DFT results

Crystal	Case	Theory	Remark	Thermodynamic energy threshold E_thr at 0 K [eV]
gas-phase ion-pair formation e⁻ + AlH(OiPr) → Al(OiPr)⁺ + H⁻ + e⁻	-	PBE0-D3(BJ)//ωB97X-D3(BJ)	not checked against measurements	9.37
gas-phase dissociative electron attachment e⁻ + Ta(NtBu)(NH2)3 → Ta(NtBu)(NH2)2⁻ + NH2	-	ωB97M-V//ωB97X-D3(BJ)	not checked against measurements	3.90
reaction GaCl2(AsH3)(g) + e⁻ → GaCl(AsH3)⁺(g) + Cl⁻(g) + e⁻	-	r2SCAN-D4//ωB97X-D3(BJ)	not checked against measurements	7.16
gas-phase dissociative electron attachment e⁻ + Ti(OiPr) → Ti + OiPr⁻	-	B2GP-PLYP-D3(BJ)//ωB97X-D3(BJ)	not checked against measurements; a ground state's spin is unsure	2.16
polar dissociation of an isolated MnCl(CO)3 molecule to MnCl(CO)2⁻ and CO⁺ by electron impact	-	B2GP-PLYP-D3(BJ)//ωB97X-D3(BJ)	not checked against measurements; the double hybrid and the other functionals disagree; a ground state's spin is unsure	14.28
reaction GaHBr2(g) + e⁻ → GaBr2⁻(g) + H(g)	-	CCSD(T)//ωB97X-D3(BJ)	not checked against measurements	0.06
the gas-phase dissociative ionization e⁻ + Al(SiH3)Cl2 → Al(SiH3)Cl⁺ + Cl + 2 e⁻	-	r2SCAN-D4//ωB97X-D3(BJ)	not checked against measurements	11.86
the gas-phase ion-pair formation e⁻ + CH2OMe → CH3OCH⁺ + H⁻ + e⁻	parent molecule: methoxymethyl radical	r2SCAN-D4//ωB97X-D3(BJ)	not checked against measurements	11.00
gas-phase dissociative electron attachment e⁻ + Mo(NtBu)Cl2 → MoCl2⁻ + NtBu	-	B2GP-PLYP-D3(BJ)//ωB97X-D3(BJ)	not checked against measurements	2.93
gas-phase dissociative ionization e⁻ + InH(OMe)2 → InH(OMe)⁺ + OCH3 + 2 e⁻	-	PBE0-D3(BJ)//ωB97X-D3(BJ)	not checked against measurements	9.89
the gas-phase dissociative ionization e⁻ + OPh → Ph + O⁺ + 2 e⁻	parent molecule: phenoxyl radical	r2SCAN-D4//ωB97X-D3(BJ)	not checked against measurements	19.16
the gas-phase dissociative electron attachment e⁻ + GeFBr3 → GeFBr2⁻ + Br	-	PBE0-D3(BJ)//ωB97X-D3(BJ)	not checked against measurements	-0.60
gas-phase dissociative ionization e⁻ + Ru(EtCp)Me(CO) → Ru(EtCp)(CO)⁺ + CH3 + 2 e⁻	-	B2GP-PLYP-D3(BJ)//ωB97X-D3(BJ)	not checked against measurements	8.78
reaction GaO(OH)(g) + e⁻ → Ga(OH)⁺(g) + O⁻(g) + e⁻	-	ωB97M-V//ωB97X-D3(BJ)	not checked against measurements; unsure, as CCSD(T) disagrees	11.19
gas-phase dissociative electron attachment e⁻ + InHMe2 → InMe2 + H⁻	-	CCSD(T)//ωB97X-D3(BJ)	not checked against measurements	2.30
the gas-phase dissociative electron attachment e⁻ + Mg(OMe) → Mg + OCH3⁻	-	PBE0-D3(BJ)//ωB97X-D3(BJ)	not checked against measurements	1.01